DFT (r2SCAN) gives GdIn2O4 (space group R-3m) an enthalpy of formation of -2.29 eV per atom. DFT (r2SCAN) predicts that a (101) slab of CaCuN (space group No. 131) has a surface formation energy of 1.26 J m-2. DFT (r2SCAN) predicts that Ga5Ge2Bi (space group No. 14) has a magnetization M of 0.00 μB per atom. DFT (r2SCAN) gives Nb5CuB3 (space group No. 63) an average volume per atom of 13.0 Å³/atom. r2SCAN+rVV10 predicts that CuSe (space group P-3m1) has a mass per unit volume of 5.97 g cm⁻³, an atomisation energy per atom of 3.57 eV per atom and an electronic DOS g(EF) of 0.50 per eV per atom. As measured, CuSe (P63/mmc) has a cohesive energy of 603 kJ/mol, or 3.12 eV per atom (heats of formation). As measured, CuSe (klockmannite, P63/mmc) has a density of 6.122 g/cm³ (298 K, X-ray density). DFT (r2SCAN) predicts that Mn6Fe (space group C2/m) has a mass per unit volume of 6.70 g cm⁻³, an E_compound − E_competing phases of 27 meV atom⁻¹, an atomisation energy per atom of 3.41 eV per atom and an electronic DOS g(EF) of 0.62 per eV per atom. hybrid DFT (HSE06) gives BaMgTe2 (space group I-42d) an enthalpy of formation of -1.43 eV per atom. DFT (r2SCAN) gives Ti2VCoZnSi (space group Cmcm) an enthalpy of formation of -0.45 eV per atom. DFT (r2SCAN) gives Cu2RuO5 (space group No. 65) a magnetization M of 0.00 μB per atom. DFT (r2SCAN) gives YCu5O4 (space group P-3m1) an average volume per atom of 11.8 Å³/atom. DFT (r2SCAN) gives YPdRuO5 (space group No. 55) an enthalpy of formation of -1.82 eV per atom. r2SCAN+rVV10 gives BiPtO4 (space group R-3) (remark: the magnetic order is undecided) a maximum local moment m_max of 0.25 μB, a magnetization of 0.00 T, a magnitude of the spin polarisation of the Fermi-level density of states of 8 % and a lowest energy among non-FM spin configurations, referenced to FM of -4 meV per magnetic atom.